{"compound": "cyclo[C(CHCH3)CHCH(O)CHCHCH] adsorbed on Mo(111)", "method": "optB88-vdW//rev-vdW-DF2", "remark": "the same calculation in rev-vdW-DF2 missed its lab check", "formation energy (gas-phase references: CH4, H2O, H2) [eV]": 5.35}
{"compound": "thermal ALD of Ir on Ir(211) using CpIr(1,3-butadiene) and N2H4", "system": "doses: 10 Pa for 2 s then 100 Pa for 10 s, with 5 s purges", "method": "a mean-field microkinetic model on r²SCAN+rVV10//rev-vdW-DF2 (worse than guessing on published processes)", "remark": "this model missed its lab check; every site acts as a step edge in the model; the precursor already loosens a ligand as it lands; the model has no sink for the precursor's carbon, so any that stays limits growth", "bottom of the ALD process temperature window, scan of 50–400 °C [°C]": 375}
{"compound": "the reaction Al(CH3CH(CH2)CH3)2(Cp)* → Al(CH3CH(CH2)CH3)2* + (Cp)* on Al-terminated Al3Ti(110)", "method": "harmonic transition-state theory on rev-vdW-DF2", "remark": "this method missed its lab check on barriers", "log10(k_1/s⁻¹), forward step, T = 200 °C": 10.8, "log10(k_1/s⁻¹), forward step, T = 300 °C": 11.1, "log10(k_1/s⁻¹), forward step, T = 400 °C": 11.3, "lg(k_rev/s⁻¹) at 300 °C, site-normalised, unit coverages": 3.6, "log10 of the probability of reaction per surface impingement from the gas at 300 °C": -0.5}
{"compound": "rutile TiO2 with 1 Ti replaced by In and 1 by V in a supercell of 8 formula units", "system": "lowest-energy arrangement identified, zero stress, space group P1, ideal rutile cell setting with a ≤ b", "method": "r²SCAN+rVV10", "remark": "not checked against measurements; undoped rutile TiO2 comes out much too soft; includes local shifts around the defects", "mean Ti polar displacement ⟨u_a⟩ [Å]": 0.009, "mean Ti polar displacement along the b axis [Å]": 0.039, "average polar displacement of Ti along c [Å]": 0.017}
{"compound": "isolated neutral Tc–Cs atom pair", "system": "lowest state found, referenced to the free atoms", "method": "scalar-relativistic CCSD(T)", "remark": "not checked against measurements", "pair interaction energy at an interatomic distance of 0.8 Å [eV]": 663.0, "pair interaction energy at an interatomic distance of 0.9 Å [eV]": 423.1, "pair interaction energy at an interatomic distance of 1 Å [eV]": 276.7, "pair interaction energy at an interatomic distance of 1.1 Å [eV]": 181.2, "pair interaction energy at an interatomic distance of 1.2 Å [eV]": 120.2, "pair interaction energy at an interatomic distance of 1.3 Å [eV]": 79.66}
{"compound": "Si(100)-(2×1), with one Cl on each dimer atom", "system": "etch step (*Ge)2SiCl2 + HCl(g) → (*Ge)SiCl3 + *GeH (HCl breaking the Si-Ge back bond; once the site has reacted with 1 Cl2; Ge in place of three of the site's Si neighbours), 1.18 nm² cell", "method": "transition-state theory on r²SCAN+rVV10", "remark": "this method missed its lab check on barriers; a lower path may exist; includes the strain of a crowded layer", "log10(rate/s⁻¹) per free site, from the gas at 1 Torr and 25 °C": -24.2, "log10(rate/s⁻¹) per free site, from the gas at 1 Torr and 250 °C": -12.9, "log10(rate/s⁻¹) per free site, from the gas at 1 Torr and 600 °C": -6.7, "log10 k_ads→TS (s⁻¹) at 25 °C, adsorbed state as reactant": -18.5, "log10 k_ads→TS (s⁻¹) at 250 °C, adsorbed state as reactant": -6.2}
{"compound": "hydroxylated monoclinic HfO2(-111) surface (2.3 terminal OH/nm², 2.3 bridging OH/nm²)", "system": "intact adsorbed trisilylamine, adsorbed at an areal density of 0.76/nm²", "method": "r²SCAN on r²SCAN+rVV10 geometries", "adsorbate-induced vacuum level shift relative to the adsorbate-free surface [eV]": 0.19}
{"compound": "gas-phase reaction BMe2(SMe) → BMe2 + SMe", "method": "r²SCAN-D4//PBE0-D3(BJ)", "remark": "not checked against measurements", "DH_298 (bond dissociation enthalpy) [kJ/mol]": 424.0}
{"compound": "amorphous InGaZnO4 quenched at 3 K/ps", "system": "Ga atom (with a share of the trapped electrons; neighbours O at 1.82, 1.84 and 1.86 Å; nearest metal Ga at 2.37 Å; 1.73 Å from the defect) at an O vacancy (charge 0; the missing O was bonded to 3 Ga; nearest metals Ga at 1.7 Å, Ga at 1.9 Å, Ga at 2.4 Å, Ga at 2.8 Å and Zn at 3.3 Å)", "method": "LAK on r²SCAN geometries", "remark": "such values missed their lab check; a learned potential made the glass", "nuclear quadrupole coupling constant C_Q of ⁷¹Ga [MHz]": 13.4, "η (EFG)": 0.68}
{"compound": "clean Ge(001)-2×1", "system": "reaction S (adatom) + Ge (top layer) → S (top layer) + Ge (adatom) (incorporation of an adatom), 2.56 nm² cell", "method": "RPBE//r²SCAN+rVV10", "remark": "not checked against measurements", "E_inc (negative = favorable) [eV]": -0.15}
{"compound": "gaseous AlH(OH)2⁻", "system": "doublet, anion of: hydridodihydroxoaluminium", "method": "ωB97X-D3(BJ)", "remark": "the ion is at best metastable", "net atomic charge of aluminum in the Hirshfeld scheme [e]": -0.01, "Hirshfeld charge of the monatomic H ligand on the Al center [e]": -0.23, "lowest Hirshfeld charge on a single hydroxo ligand [e]": -0.39, "highest charge on one hydroxyl ligand from Hirshfeld population analysis [e]": -0.37, "Hirshfeld spin density on Al": 0.79, "Hirshfeld spin population ρ_spin of the single-atom H substituent on the central Al": 0.06}
{"compound": "RuAl", "space_group": "Pm-3m", "system": "Ti on Al's site", "method": "r²SCAN", "relaxation volume in a 216-site supercell [Å³]": 2.4, "distance from the point-defect atom to the closest ruthenium atom [Å]": 2.61, "Bader net charge of the titanium atom forming the defect [e]": 1.50}
{"compound": "NH2CH2CH2NH2* → NH2CH2CH2NH* + H* step on a NiAl(110) slab", "method": "non-spin-polarized r²SCAN+rVV10//rev-vdW-DF2 in VASP", "remark": "the same calculation in rev-vdW-DF2 missed its lab check; these minima needn't be the lowest", "forward barrier height from the neighbouring reactant-side minimum to the transition state [eV]": 0.782, "activation energy for the back reaction from the local minimum just after the saddle point [eV]": 1.070}
{"compound": "Sn at the Se site of monolayer SnSe in its puckered, phosphorene-type phase (free-standing)", "method": "rev-vdW-DF2", "remark": "an unsure charge correction; such values missed their lab check", "(2+/0) transition level above the valence band [eV]": 0.10, "(2+/0) transition level below the conduction band [eV]": 0.91, "position of the +2/0 defect transition level relative to E_vac [eV]": -4.43}
{"compound": "amorphous SiO2 with 4.1 OH groups/nm²", "system": "C atom (in C4H11O3Si; bonded to 3 H and C; one of 2 alike) of the adsorbed product of the step O-Si(OEt)3* + H2O → O-Si(OH)(OEt)2* + EtOH (earlier: Si(OEt)4 binds at O-H and loses OEt as EtOH), adsorbed at an areal density of 0.69/nm²", "method": "r²SCAN+rVV10", "remark": "one small patch, and a learned potential made the glass; the surface is metastable, as it has a lower form; the product may have lower forms", "r(C-H) [Å]": 1.09, "length of the C–C bond [Å]": 1.51, "z − z(top heavy atom of the adsorbate-free surface) [Å]": 2.8}
{"compound": "Ru", "space_group": "P63/mmc", "system": "interstitial O at the coherent twin boundary on (10-12)", "method": "RPBE on r²SCAN geometries", "remark": "not checked against measurements; may be too low, as whole planes slid", "ΔE_seg, most favourable site in the fault, negative values favouring segregation [eV]": -1.117}
{"compound": "CoSi2", "space_group": "No. 225", "system": "fluorite structure, [111] tension superimposed on a constant hydrostatic tension of 2 GPa, other stress components relaxed, stress and strain relative to the hydrostatic state", "method": "r²SCAN", "remark": "the structure may change to another form before the highest stress; past the first instability in r2SCAN", "lateral strain normal to both the tensile axis and [1-10] at 25% elongation [%]": -5.2, "lateral strain normal to both the tensile axis and [1-10] at 27.5% elongation [%]": -5.6, "lateral strain normal to both the tensile axis and [1-10] at 30% elongation [%]": -6.0, "lateral strain normal to both the tensile axis and [1-10] at 32.5% elongation [%]": -6.4, "lateral strain normal to both the tensile axis and [1-10] at 35% elongation [%]": -6.9, "lateral strain normal to both the tensile axis and [1-10] at 37.5% elongation [%]": -7.6}
{"compound": "gaseous AlMe3(OH2)", "system": "name: aquatrimethylaluminium", "method": "ωB97M-V without VV10//ωB97X-D3(BJ)", "μ [D]": 3.91}
{"compound": "amorphous Ga2O3", "system": "O atom (bonded to 3 Ga; 2.65 Å from the defect) at an O vacancy (charge 0; the missing O was bonded to 3 Ga; nearest metals Ga at 1.5 Å, Ga at 1.6 Å, Ga at 2.5 Å, Ga at 3.3 Å and Ga at 3.3 Å)", "method": "r²SCAN", "remark": "such values missed their lab check; a learned potential made the glass; the sign means little, as η is near 1", "nuclear quadrupole coupling constant C_Q of ¹⁷O [MHz]": -4.83, "η (EFG)": 0.99}
{"compound": "non-crystalline In–Ga–Zn oxide with [In]:[Ga]:[Zn] = 2:2:1", "system": "O atom (bonded to 1 In, 1 Ga and 2 Zn; 3.77 Å from the defect) at interstitial H (charge +1; as a hydroxyl; nearest metals Zn at 2.4 Å, Zn at 2.6 Å, In at 2.7 Å, In at 2.7 Å and In at 2.8 Å)", "method": "r²SCAN", "remark": "such values missed their lab check; a learned potential made the glass", "nuclear quadrupole coupling constant C_Q of ¹⁷O [MHz]": 2.52, "η (EFG)": 0.83}
{"compound": "N2 adsorption complex on clean W(110)", "system": "coverage 0.88 × 10¹⁴ cm⁻², molecular state", "method": "vdW-DF2", "shortest bond length between an N atom of the adsorbate and an W atom of the surface [Å]": 2.11}
{"compound": "the gas-phase dissociative electron attachment e⁻ + Ir(O)H → IrH⁻ + O", "method": "CCSD(T)//ωB97X-D3(BJ)", "remark": "not checked against measurements; some of this molecule's thresholds have a large triples correction", "thermochemical onset at 0 K [eV]": 3.29}
{"compound": "InP", "system": "H interstitial (H_i), [defect] = 1×10²⁰ cm⁻³, q = -1, ignoring scattering from mobile carriers", "method": "r²SCAN + T-matrix and Boltzmann transport", "remark": "this method missed its lab check on dopants that give free carriers; the defect's scattering is probably a little low; rough, as an atom is too loosely held to be harmonic", "lattice thermal conductivity reduction at 300 K [%]": 70, "defect-induced thermal resistivity at 300 K [m K/kW]": 36}
{"compound": "surface reaction NH3* + F* → NH2* + HF* on the Si-terminated (112) surface of tetragonal MoSi2", "method": "rev-vdW-DF2", "nitrogen-hydrogen distance in the activated complex (bond being broken) [Å]": 1.46, "H-F bond length in the transition state (forming bond) [Å]": 1.06, "TS imaginary mode frequency with a frozen slab (absolute value) [1/cm]": 88, "total net Bader charge of the adsorbed species in the TS geometry [e]": -0.79, "ZPE correction to the forward barrier [eV]": -0.10}